Calculated properties

PbVO3 in Pnma, on the lattice of CaVO3 by DFT (r2SCAN) (remark: doubtful) → density of states within about 0.4 eV of the Fermi energy 0.355 states/eV per atom
monoclinic PbBi2O4 in C2/m, No. 12 by hybrid DFT (HSE06) → volume 19.0 A^3/atom
Ni2Pd8Ga in C2/m, spins ferromagnetic by OFR2 (remark: doubtful: it includes the strain energy of another functional's geometry) → formation energy from the elements -0.14 eV/atom
orthorhombic Ga2AlP3 in C222, No. 21 by DFT (PBEsol) → formation energy from the elements -0.46 eV/atom
triclinic C7H10N2O2 in P-1, No. 2, at 4 GPa by DD-r2SCANH → computed band gap 7.49 eV
tetragonal La2GdAg in I4/mmm, No. 139 by DFT (PBEsol) → net magnetization 1.88 μ_B/atom
tetragonal TiFePd2 in I4/mmm, No. 139 by HSEsol → net magnetization 0.74 μ_B/atom
MnCu2B4 in Immm by MACE-MPA-0 (machine-learned potential) (remark: doubtful: it relaxed to a cell whose proportions differ from the given one's by over 8%; without LO-TO splitting) → highest phonon wavenumber at q = 0 (without LO–TO splitting) 677 cm-1